PET-OMat-S (machine-learned potential) gives TiVO4 (P-421m) (-1% uniaxial strain along [110]) a volume per atom of 10.4 Å³/atom. optB88-vdW predicts that Pt3RuGeSi3 (Pm) (at 16 GPa) has an electronic DOS in a window of about ±0.2 eV centered on the Fermi energy of 0.211 states/eV per atom.